Formula, System, Method, Remark, Energy barrier for the surface reaction from the adsorbed initial state [eV]
Rh(CO)* → Rh* + CO* on the Rh(111) surface, -, rev-vdW-DF2, this method missed its lab check, 0.35
the reaction CHCCHCCH* → CHCCHCC* + H* on Ru(0001), -, optB88-vdW//rev-vdW-DF2, the same calculation in rev-vdW-DF2 missed its lab check, 0.87
Si2H6* → SiH3SiH2* + H* on Mo(110) precovered with 10.7 Si/nm², 1.12 nm² cell, RPBE//rev-vdW-DF2, "the reactant is unbound in this method, so this means little", 0.27